DFT results

Task: estimate the DFT-HSE06 result for a near-interfacial H_i defect in the SiO2-on-Si(001) structure (model #3) (host a-SiO2, depth from interface 1: 1.3 Å, bonded neighbors: 1 Si at q = +1, 1 Si at q = -1) (remark: one site in one model; one charge is only metastable; its rebonding leaves an atom further out short of a bond; the H stays a proton, with its electrons on the stack's own atoms; this method missed its lab check; includes rebonding).
Answer: vertical level above valence band of Si (charge 0 to +1) 0.28 eV, relaxation energy after the vertical transition (charge 0 to +1) 1.17 eV and mass-weighted displacement ΔQ between the charge states (+1/0) 11.2 amu^½ Å